vacant O site near the boundary between non-crystalline Hf0.5Zr0.5O2 and non-crystalline SiO2, 0.3 Å into the amorphous Hf0.5Zr0.5O2 from interface 1, total charge 0, reaction: the O vacancy + H2 → 2 H on its cations
functional: r2SCAN + transition-state theory with a kT/h prefactor
remark: one path at one site in one model; the H2 is bound to the site; not checked against measurements
log10 of the ZPE-corrected reverse rate constant in s⁻¹ at 125 °C: -2.0
log10 of the ZPE-corrected reverse rate constant in s⁻¹ at 400 °C: 4.3